DFT results

Formula & Space group & Theory & Remark & Result \\
\hline
orthorhombic GeLa$_{2}$P & Cmcm, no. 63 & r²SCAN+rVV10 & - & mean interband ε2 from 800 to 2500 nm 14 \\
hexagonal In$_{3}$SeZr$_{5}$ & P6$_{3}$/mcm, no. 193 & r²SCAN & - & absorption of a small sphere in water (400 to 700 nm) 15 μm²/μm³; absorption of a small sphere in water (700 to 1350 nm) 4.9 μm²/μm³ \\
Hf3ZrC2Te2 & P3m1 & r²SCAN & - & formation energy -1.0 eV/atom \\
Sr3NiScO6 & C2/c & r²SCAN+U & - & bulk modulus 122 GPa \\
La6Sn2CN & Fm-3m & r²SCAN & metallic, and in good metals electrons carry most of the heat & bulk over shear modulus 1.60; longitudinal sound speed 4.42 km/s; transverse sound speed 2.58 km/s; mean sound speed 2.86 km/s; Debye temperature 282 K; minimum lattice thermal conductivity 0.58 W/(m K) \\
orthorhombic CePo$_{3}$Yb & Cmcm, no. 63 & r²SCAN+rVV10 & - & electrons per atom (filled shells, Yb 4f) 13.5; band centre from the Fermi level (filled shells, Yb 4f) -0.86 eV; electrons per atom (filled shells, Po 6p) 4.4; band centre from the Fermi level (filled shells, Po 6p) -1.93 eV \\
monoclinic C$_{5}$H$_{3}$AgBrNO$_{3}$S & C2/c, no. 15 & r²SCAN+rVV10 & - & electrons per atom (filled shells, Ag 4d) 9.9; band centre from the valence band top (filled shells, Ag 4d) -1.80 eV; electrons per atom (filled shells, C 2p) 2.6; band centre from the valence band top (filled shells, C 2p) -5.70 eV; electrons per atom (filled shells, O 2p) 4.8; band centre from the valence band top (filled shells, O 2p) -3.92 eV \\
monoclinic Ba$_{2}$CdH$_{6}$O$_{16}$P$_{4}$ & P2$_{1}$/c, no. 14 & r²SCAN & - & field gradient Vzz (Ba) -6.77 ×10²¹ V/m²; field gradient's asymmetry (Ba) 0.98; quadrupole coupling size (Ba) 38.6 MHz; highest NQR line (Ba) 22.2 MHz; field gradient Vzz (Cd) -4.19 ×10²¹ V/m²; field gradient's asymmetry (Cd) 0.64 \\
trigonal HNpPPt & P3m1, no. 156 & r²SCAN & - & volume 15 Å³/atom \\
Γ phase (Fe$_{4}$Zn$_{9}$) & - & r²SCAN & - & volume 13 Å³/atom \\
ScPaI6 & C2/m & r²SCAN+rVV10 & - & energy above hull 71 meV/atom; cohesive energy 3.68 eV/atom; density 5.32 g/cm³; formation energy with spin-orbit coupling -1.185 eV/atom \\
monoclinic B$_{5}$CdO$_{10}$Sm & P2$_{1}$/c, no. 14 & r²SCAN shifted to the HSE06 gap & - & refractive index at 589 nm (at 8° from a) 1.75; refractive index at 589 nm (along b) 1.77; refractive index at 589 nm (nearly perpendicular to the ab plane) 1.78 \\
CoFe(PO4)F & Cc & r²SCAN+U & - & electrons per atom (filled shells, O 2p) 5.1; band centre from the valence band top (filled shells, O 2p) -4.73 eV; electrons per atom (filled shells, F 2p) 5.7; band centre from the valence band top (filled shells, F 2p) -5.20 eV \\
triclinic FeNi$_{7}$Rh$_{2}$ & P$\bar{1}$, no. 2 & r²SCAN & - & states at the Fermi level per eV per atom of its element (Fe 3d) 0.42; states at the Fermi level per eV per atom of its element (Ni 3d) 0.91; states at the Fermi level per eV per atom of its element (Rh 4d) 0.65 \\
LaIr2Ge4 & Pnma & r²SCAN & - & electrons per atom (filled shells, La 5d) 2.4; band centre from the Fermi level (filled shells, La 5d) -3.63 eV; electrons per atom (filled shells, La 4f) 0.2; band centre from the Fermi level (filled shells, La 4f) -2.16 eV; electrons per atom (filled shells, Ir 5d) 8.0; band centre from the Fermi level (filled shells, Ir 5d) -3.19 eV \\
NiPd2Zn3 & P-3m1 & r²SCAN & - & resistivity times mean free path along worst axis 9.51 ×10⁻¹⁶ Ω m² \\
rhombohedral AlSb$_{5}$Sn$_{4}$ & R3m, no. 160 & r²SCAN+rVV10 & - & energy above hull 127 meV/atom; cohesive energy 3.09 eV/atom; density 4.89 g/cm³; formation energy with spin-orbit coupling 0.070 eV/atom \\
orthorhombic Ir$_{5}$Ni & Cmmm, no. 65 & r²SCAN & - & mean Bader basin volume (Ni) 9.6 Å³; mean Bader basin volume (Ir) 14.6 Å³ \\
hexagonal C$_{2}$STi$_{3}$ & P6$_{3}$/mmc, no. 194 & r²SCAN & - & volume 12 Å³/atom \\
LuBiTe3 & R3m & r²SCAN+rVV10 & - & mean electron effective mass 0.68 m_e \\
rhombohedral Na$_{3}$Np$_{3}$S$_{8}$Zr & R$\bar{3}$m, no. 166 & r²SCAN & - & site moments (Np) 3.62 μB; site moments (Zr) 0.08 μB \\
tetragonal Nb$_{2}$RhTa & P4$_{2}$/mmc, no. 131 & r²SCAN & - & nearest neighbours (Nb–Nb) 2.55 Å; nearest neighbours (Ta–Ta) 2.59 Å; nearest neighbours (Nb–Rh) 2.87 Å \\
Sr6Ag16N & Im-3m & r²SCAN & - & plasma frequency 3.33 eV; rms Fermi velocity 5.51 ×10⁵ m/s; resistivity times mean free path 26.1 ×10⁻¹⁶ Ω m² \\
La3PtIn3Ge2 & P-62m & r²SCAN & - & mean Bader charge (La) 1.41 e; mean Bader charge (Pt) -1.55 e; mean Bader charge (In) 0.01 e; mean Bader charge (Ge) -1.35 e \\